Pb2CdSnTe4 (R3m) was studied in SevenNet-l3i5 (machine-learned potential), where its elastic constant C11 equals 51.33 GPa, its elastic constant C12 equals 38.26 GPa, its elastic constant C13 equals 30.87 GPa, its elastic constant C33 equals 57.21 GPa and its elastic constant C44 equals 6.17 GPa.
Nb2MoPt (Fm-3m) was studied in PET-OMAD-S (machine-learned potential), where its elastic constant C11 equals 207.6 GPa, its elastic constant C12 equals 228.0 GPa and its elastic constant C44 equals 73.87 GPa.
Within MACE-MPA-0 (machine-learned potential), rhombohedral Sc₂AsO (R-3m, rhombohedral) is found to have an elastic constant C11 of 89.92 GPa, an elastic constant C12 of 88.60 GPa, an elastic constant C13 of 79.11 GPa, an elastic constant C33 of 155.7 GPa and an elastic constant C44 of 63.17 GPa.
cubic Ag₂LaCu (F-43m, cubic) was studied in PBEsol (remark: doubtful: the cell is unstable against strain in DFT), where its elastic constant C11 equals 84.24 GPa, its elastic constant C12 equals 75.46 GPa and its elastic constant C44 equals -31.94 GPa.